Crystal & Symmetry & Functional & Remark & Result \\
\hline
InAl3AsBi3 & R3m & PET-OMAD-S (machine-learned potential) & - & polycrystalline shear modulus in the Voigt-Reuss-Hill approximation 18.40 GPa; Hill-averaged Young's modulus 48.31 GPa; elastic stiffness constant C11 69.11 GPa; elastic stiffness constant C12 28.51 GPa; elastic stiffness constant C13 27.78 GPa; elastic stiffness constant C33 81.64 GPa \\
Ag2TaPO6 & P-1 & SevenNet-l3i5 (machine-learned potential) & - & polycrystalline shear modulus in the Voigt-Reuss-Hill approximation 21.38 GPa; Hill-averaged Young's modulus 56.78 GPa; highest Γ-point phonon frequency of the simulation cell 1019 cm-1; Poisson's ratio (Voigt–Reuss–Hill average) 0.328; vL (polycrystal) 3.725 km/s; shear sound speed (polycrystalline) 1.886 km/s \\
Nb-Zn compound Nb2Zn & P4/nmm & PET-OMAD-S (machine-learned potential) & - & polycrystalline shear modulus in the Voigt-Reuss-Hill approximation 16.64 GPa; Hill-averaged Young's modulus 47.94 GPa; elastic stiffness constant C11 147.8 GPa; elastic stiffness constant C12 131.4 GPa; elastic stiffness constant C13 110.6 GPa; elastic stiffness constant C33 202.7 GPa \\
Hg5ZnS2Te4 & P3m1 & Stillinger-Weber (force field) & - & polycrystalline shear modulus in the Voigt-Reuss-Hill approximation 16.80 GPa; Hill-averaged Young's modulus 45.34 GPa; elastic stiffness constant C11 72.03 GPa; elastic stiffness constant C12 38.39 GPa; elastic stiffness constant C13 37.23 GPa; elastic stiffness constant C33 81.37 GPa \\
Mg-Ir-Ag-Sn compound Mg4IrAgSn2 & P-6m2 & PET-OMAD-S (machine-learned potential) & - & polycrystalline shear modulus in the Voigt-Reuss-Hill approximation 27.29 GPa; Hill-averaged Young's modulus 73.01 GPa; elastic stiffness constant C11 134.9 GPa; elastic stiffness constant C12 98.45 GPa; elastic stiffness constant C13 24.89 GPa; elastic stiffness constant C33 125.3 GPa \\
TaRh & P4/nmm & PET-OMat-S (machine-learned potential) & - & polycrystalline shear modulus in the Voigt-Reuss-Hill approximation 57.12 GPa; Hill-averaged Young's modulus 156.8 GPa; elastic stiffness constant C11 256.3 GPa; elastic stiffness constant C12 226.0 GPa; elastic stiffness constant C13 164.8 GPa; elastic stiffness constant C33 244.4 GPa \\
ordered Ga0.25Al0.75Sb & Pm & PET-OMAD-S (machine-learned potential) & - & polycrystalline shear modulus in the Voigt-Reuss-Hill approximation 26.46 GPa; Hill-averaged Young's modulus 67.51 GPa; Poisson's ratio (Voigt–Reuss–Hill average) 0.276; Vickers hardness (empirical model) 3.995 GPa; vL (polycrystal) 4.325 km/s; shear sound speed (polycrystalline) 2.407 km/s \\
Ba2SrNAs & P4/mmm & PET-MAD-S 1.6+D3(BJ) (machine-learned potential) & - & polycrystalline shear modulus in the Voigt-Reuss-Hill approximation 30.56 GPa; Hill-averaged Young's modulus 75.27 GPa; elastic stiffness constant C11 97.79 GPa; elastic stiffness constant C12 15.93 GPa; elastic stiffness constant C13 21.74 GPa; elastic stiffness constant C33 106.9 GPa \\
Tl4InBr3I2 & C2/m & PBEsol & - & polycrystalline shear modulus in the Voigt-Reuss-Hill approximation 5.77 GPa; Hill-averaged Young's modulus 15.55 GPa; highest Γ-point phonon frequency of the simulation cell 96.56 cm-1; ΔE_mix vs. C2/m Tl5Br3I2 and C2/m In5Br3I2 0.498 meV atom⁻¹; Poisson's ratio (Voigt–Reuss–Hill average) 0.348; vL (polycrystal) 1.972 km/s \\
Ba3ZnO4 (barium zinc oxide) & R-3c & MACE-MPA-0 (machine-learned potential) & - & polycrystalline shear modulus in the Voigt-Reuss-Hill approximation 31.77 GPa; Hill-averaged Young's modulus 82.47 GPa; elastic stiffness constant C11 128.6 GPa; elastic stiffness constant C12 54.64 GPa; elastic stiffness constant C13 44.13 GPa; elastic stiffness constant C33 85.57 GPa \\
Ta2NbV2N5 (tantalum niobium vanadium nitride) & P3m1 & PET-OMAD-S (machine-learned potential) & - & polycrystalline shear modulus in the Voigt-Reuss-Hill approximation 212.5 GPa; Hill-averaged Young's modulus 519.2 GPa; elastic stiffness constant C11 568.6 GPa; elastic stiffness constant C12 164.5 GPa; elastic stiffness constant C13 151.1 GPa; elastic stiffness constant C33 741.7 GPa \\
YScPt2Sb2 (yttrium scandium platinum antimonide) & P-4m2 & PET-OMAD-S (machine-learned potential) & - & polycrystalline shear modulus in the Voigt-Reuss-Hill approximation 53.30 GPa; Hill-averaged Young's modulus 137.9 GPa; highest Γ-point phonon frequency of the simulation cell 233.8 cm-1; ΔE_mix vs. F-43m YPtSb and F-43m ScPtSb 9.699 meV atom⁻¹; Poisson's ratio (Voigt–Reuss–Hill average) 0.293; vL (polycrystal) 4.354 km/s \\
FrAuS (francium gold sulfide) & Cmcm & PET-MAD-S 1.6+D3(BJ) (machine-learned potential) & doubtful: it relaxed to a cell whose proportions differ from the given one's by over 8% & polycrystalline shear modulus in the Voigt-Reuss-Hill approximation 5.59 GPa; Hill-averaged Young's modulus 14.90 GPa; Poisson's ratio (Voigt–Reuss–Hill average) 0.333; vL (polycrystal) 1.851 km/s; shear sound speed (polycrystalline) 0.926 km/s; elastic Debye temperature θD 91.70 K \\
BeGePAs & I2_12_12_1 & PET-OMat-S (machine-learned potential) & - & polycrystalline shear modulus in the Voigt-Reuss-Hill approximation 54.09 GPa; Hill-averaged Young's modulus 130.7 GPa; Poisson's ratio (Voigt–Reuss–Hill average) 0.208; vL (polycrystal) 5.981 km/s; shear sound speed (polycrystalline) 3.631 km/s; elastic Debye temperature θD 447.8 K \\
ZnHg3TeSe3 & Cm & PBEsol & - & polycrystalline shear modulus in the Voigt-Reuss-Hill approximation 16.65 GPa; Hill-averaged Young's modulus 45.06 GPa; Poisson's ratio (Voigt–Reuss–Hill average) 0.353; vL (polycrystal) 3.118 km/s; shear sound speed (polycrystalline) 1.485 km/s; elastic Debye temperature θD 163.1 K \\
ordered Ga0.25Al0.75P0.5Sb0.5 & P-4m2 & PET-OMat-S (machine-learned potential) & - & polycrystalline shear modulus in the Voigt-Reuss-Hill approximation 33.78 GPa; Hill-averaged Young's modulus 85.56 GPa; elastic stiffness constant C11 112.9 GPa; elastic stiffness constant C12 27.08 GPa; elastic stiffness constant C13 46.35 GPa; elastic stiffness constant C33 84.53 GPa \\
NbWSiP & Imm2 & PET-OMat-S (machine-learned potential) & - & polycrystalline shear modulus in the Voigt-Reuss-Hill approximation 91.86 GPa; Hill-averaged Young's modulus 237.2 GPa; Poisson's ratio (Voigt–Reuss–Hill average) 0.291; vL (polycrystal) 5.920 km/s; shear sound speed (polycrystalline) 3.215 km/s; elastic Debye temperature θD 426.6 K \\
Co2Al2GaSi (cobalt aluminum gallium silicide) & Imma & MACE-MPA-0 (machine-learned potential) & - & polycrystalline shear modulus in the Voigt-Reuss-Hill approximation 54.76 GPa; Hill-averaged Young's modulus 142.3 GPa; Poisson's ratio (Voigt–Reuss–Hill average) 0.299; vL (polycrystal) 5.965 km/s; shear sound speed (polycrystalline) 3.195 km/s; elastic Debye temperature θD 441.7 K \\
ordered Al2SnTe0.5S0.5 & I-4 & PET-MAD-S 1.6 (machine-learned potential) & - & polycrystalline shear modulus in the Voigt-Reuss-Hill approximation 26.72 GPa; Hill-averaged Young's modulus 67.58 GPa; elastic stiffness constant C11 69.15 GPa; elastic stiffness constant C12 37.10 GPa; elastic stiffness constant C13 35.42 GPa; elastic stiffness constant C33 76.23 GPa \\
ScNbC2 (scandium niobium carbide) & R-3m & PET-OMat-S (machine-learned potential) & - & polycrystalline shear modulus in the Voigt-Reuss-Hill approximation 161.0 GPa; Hill-averaged Young's modulus 388.4 GPa; elastic stiffness constant C11 440.4 GPa; elastic stiffness constant C12 107.7 GPa; elastic stiffness constant C13 121.2 GPa; elastic stiffness constant C33 405.0 GPa \\
ThSeF2 & Pmmn & SevenNet-0+D3(BJ) (machine-learned potential) & - & polycrystalline shear modulus in the Voigt-Reuss-Hill approximation 35.21 GPa; Hill-averaged Young's modulus 94.49 GPa; Poisson's ratio (Voigt–Reuss–Hill average) 0.342; vL (polycrystal) 4.192 km/s; shear sound speed (polycrystalline) 2.055 km/s; elastic Debye temperature θD 265.3 K \\
Sr2TiGeO6 & Fm-3m & PBEsol & - & polycrystalline shear modulus in the Voigt-Reuss-Hill approximation 120.5 GPa; Hill-averaged Young's modulus 297.5 GPa; elastic stiffness constant C11 330.4 GPa; elastic stiffness constant C12 115.0 GPa; elastic stiffness constant C44 129.9 GPa \\
Mn6Ga2SnSi3 & Cmmm & MACE-MPA-0 (machine-learned potential) & - & polycrystalline shear modulus in the Voigt-Reuss-Hill approximation 52.44 GPa; Hill-averaged Young's modulus 135.3 GPa; highest Γ-point phonon frequency of the simulation cell 286.7 cm-1; ΔE_mix vs. P4/mmm Mn2GaSi and P4/mmm Mn2SnSi 4.394 meV atom⁻¹; Poisson's ratio (Voigt–Reuss–Hill average) 0.290; vL (polycrystal) 5.005 km/s \\
Y-Pd-Pt-Bi compound Y4Pd3PtBi4 & P-43m & r2SCAN & - & polycrystalline shear modulus in the Voigt-Reuss-Hill approximation 42.42 GPa; Hill-averaged Young's modulus 109.6 GPa; elastic stiffness constant C11 141.7 GPa; elastic stiffness constant C12 60.99 GPa; elastic stiffness constant C44 43.85 GPa; Poisson's ratio (Voigt–Reuss–Hill average) 0.292 \\